| Compound | Symmetry | Case | Functional | Result |
|---|---|---|---|---|
| CoSn8 | P-62m | - | r2SCAN | interband ε2 (3 eV) 15; interband ε2 (5 eV) 4.4 |
| Pd2AuSb | P4/mmm | 121Sb Mössbauer spectrum | r2SCAN | isomer shift against InSb (Sb) -1.91 mm/s; quadrupole coupling (Sb) -0.79 mm/s; field gradient Vzz (Sb) 1.79 ×10²¹ V/m²; field gradient's asymmetry (Sb) 0.00 |
| SrNiCr2O8 | R-3 | - | r²SCAN+U | bulk modulus 62 GPa |
| HgNi2TeO6 | R3 | - | r²SCAN+U | electrons per atom (filled shells, Te 5p) 1.3; band centre from the valence band top (filled shells, Te 5p) -5.72 eV; electrons per atom (filled shells, O 2p) 5.1; band centre from the valence band top (filled shells, O 2p) -3.10 eV |
| Ti3Ta3Ir2 | R32 | - | r2SCAN | electrons per atom (filled shells, Ti 3d) 2.9; band centre from the Fermi level (filled shells, Ti 3d) -1.56 eV; electrons per atom (filled shells, Ta 5d) 4.1; band centre from the Fermi level (filled shells, Ta 5d) -2.14 eV; electrons per atom (filled shells, Ir 5d) 7.8; band centre from the Fermi level (filled shells, Ir 5d) -3.39 eV |
| LaScMg2 | Fm-3m | - | r2SCAN | shear modulus 25.3 GPa; Young's modulus 63.0 GPa; Poisson ratio 0.24; density 3.54 g/cm³; hydrostatic bulk modulus 41.1 GPa; universal anisotropy index 2.3 |
| BaMgAu2 | R-3m | - | r2SCAN | quadrupole coupling size (Mg) 12.2 MHz; highest NQR line (Mg) 3.66 MHz |
| CaRuIrGa2 | P4/nmm | - | r2SCAN | states at the Fermi level 0.45 per eV per atom |
| ordered BaI1.5Br0.5 | C2/m | - | r²SCAN+rVV10 | mean Bader basin volume (Ba) 29.0 Å³; mean Bader basin volume (I) 56.9 Å³; mean Bader basin volume (Br) 40.2 Å³ |
| beta-strontium cyanamide | R-3m | - | GW (G0W0@r²SCAN) | calculated least direct gap 6.48 eV; quasiparticle weight at valence top 0.80; quasiparticle weight at conduction bottom 0.86; calculated band gap with spin-orbit coupling 5.50 eV; calculated least direct gap with spin-orbit coupling 6.48 eV |
| Sc4IrCu2Al | R-3m | - | r2SCAN | electrons per atom (filled shells, Al 3p) 2.8; band centre from the Fermi level (filled shells, Al 3p) -2.26 eV |
| Rb3CeY3Se8 | R-3m | - | r²SCAN+rVV10 shifted to the HSE06 gap | calculated onset above band gap 0.41 eV; onset of direct absorption at 10 per μm 2.61 eV; direct absorption at 589 nm 0.068 per μm; efficiency of an ideal solar cell 0.5 μm thick by direct absorption 13.5 % |
| ordered In0.75Ga0.25 | Cmcm | - | r2SCAN | permittivity at 633 nm (ε1) -45; permittivity at 633 nm (ε2) 17 |
| YCuGeSe3 | Cmcm | - | r2SCAN | calculated least direct gap 0.63 eV |
| KAg3O2 | Ibam | - | r²SCAN shifted to the HSE06 gap | calculated onset above band gap 0.89 eV; onset of direct absorption at 10 per μm 3.42 eV; direct absorption at 589 nm 0.24 per μm; efficiency of an ideal solar cell 0.5 μm thick by direct absorption 10.1 % |
| Ti3Pt4Sb4 | I-42m | - | r2SCAN | hole mass (in the ab plane) 0.56 m_e; hole mass (along c) 6.8 m_e |
| MnFeAlS4 | P4_122 | - | r2SCAN | magnetic moment 0.0 μB per atom |
| Sc6SiSe5 | C2/m | - | r2SCAN | states at the Fermi level per eV per atom of its element (Sc 3d) 0.89; states at the Fermi level per eV per atom of its element (Si 3p) 0.048; states at the Fermi level per eV per atom of its element (Se 4p) 0.060 |
| Li5SbO4 | P2_1/m | - | r2SCAN | electron effective mass 1.10 electron masses |
| Ag2NiGeS4 | P1 | - | r2SCAN | Curie Weiss temperature -54 K |
| Fr2PtH4 | I4/mmm | - | r²SCAN+rVV10 | formation energy -0.4 eV per atom |
| YMg9Zn3 | C2/m | - | r2SCAN | interband ε2 (3 eV) 8.4; interband ε2 (5 eV) 2.0 |
| CoRh4Pt5 | Pmmm | - | r2SCAN | calculated band gap with spin-orbit coupling 0.00 eV |
| MnNi3 | P6_3/mmc | - | r2SCAN | log moment slope with log volume 0.69; hydrostatic bulk modulus 176 GPa |